Crystal & Symmetry & Case & Theory & Remark & Result & expt. \\
\hline
tetragonal YAlN$_{2}$ & #115 & neutral Al antisite on the Y site, 32-atom supercell & DFT-HSE06 & - & mean outward NN displacement Δr around the defect -0.257 Å; greatest distance moved by any host atom 0.257 Å & - \\
tetragonal Mn$_{2}$Co$_{5}$Ni & #139 & vanadium substituting for Mn, 1 in every 8 substituted & DFT-PBEsol & - & average DOS within approximately ±0.4 eV of the Fermi level 1.456 states/eV per atom; spin polarisation in the vicinity of the Fermi level 36.62 %; total magnetic moment per cell 17.71 μ_B; largest single-site spin moment (m$_{max}$) 2.305 μ_B & - \\
rhombohedral MgVN$_{2}$ & #166 & (11$\bar{2}$0) slab, film 5.8 angstroms in thickness & DFT-HSE06 & doubtful: it includes the strain energy of another functional's geometry & surface energy per unit area 2.00 J/m^2 & - \\
cubic AgTeF$_{6}$ & #225 & neutral Ag vacancy, 32-atom supercell, referenced to the pure elements & DFT-HSE06 & doubtful: it includes the strain energy of another functional's geometry & formation energy -0.06 eV & - \\
orthorhombic ScZrRuIr & #44 & - & DFT-PBEsol & - & elastic-constant Debye temperature T$_{D}$ 365.4 K & - \\
monoclinic Ga$_{7}$As$_{3}$Sb$_{4}$ & #8 & Pb substituting for Ga (site 5 of 7), 1 in every 21 substituted & PET-MAD-S 1.6 (machine-learned potential) & - & substitution energy E$_{sub}$ 1.40 eV & - \\
Co4NiIn5 & P4/mmm & - & DFT-PBEsol & - & average DOS within approximately ±0.2 eV of the Fermi level 0.607 states/eV per atom; spin polarisation in the vicinity of the Fermi level 14.37 %; G$_{Hill}$ 57.78 GPa; Hill-averaged Young's modulus 153.1 GPa; single-crystal elastic constant C11 184.4 GPa; single-crystal elastic constant C12 123.8 GPa & - \\
Co3Cu & R-3m & (11-20) surface, 7.4 Å film & DFT-r2SCAN & - & work function φ 4.47 eV & - \\
tetragonal YbNi$_{4}$P$_{2}$ & #136 & (001) slab, film 7.1 angstroms in thickness & DFT-r2SCAN & - & theoretical E$_{g}$ 0.00 eV & bulk YbNi4P2 (P42/mnm): band gap 0 eV (metallic, no gap) \\
Rb2AgNbSe4 (100) surface & #70 & thickness t = 6.0 Å & DFT-r2SCAN & - & CBM depth below vacuum 3.48 eV & - \\
YWN3 & C2/m & (010) surface, 3.6 Å film & MS-PBEl & - & theoretical direct band gap 1.074 eV & - \\
tetragonal PdAu$_{9}$Ag$_{2}$ & #123 & neutral Ag vacancy, 24-atom supercell & DFT-PBEsol & - & average DOS within approximately ±0.4 eV of the Fermi level 0.316 states/eV per atom & - \\
tetragonal TiCuGeSi & #129 & - & r²SCAN+SOC & - & average DOS within approximately ±0.2 eV of the Fermi level 0.493 states/eV per atom & - \\
monoclinic Fe$_{2}$Co$_{3}$Pt$_{2}$ & #12 & - & AM05 & doubtful: it includes the strain energy of another functional's geometry & formation energy -0.05 eV atom⁻¹ & - \\
ScNbGe & P4/nmm & (001) surface, 14.8 Å film & DFT-r2SCAN & - & work function φ 2.60 eV & - \\
rhombohedral UNi$_{4}$Pt & #160 & - & DFT-HSE06 & - & average DOS within approximately ±0.4 eV of the Fermi level 0.598 states/eV per atom & - \\